First-principles data

α-GeTe (R3m), O on Te's site by HSE06 hybrid DFT → distance between O and its nearest neighbor Ge in the -4 charge state 1.92 Å, off-center displacement of O (charge state -4) 1.33 Å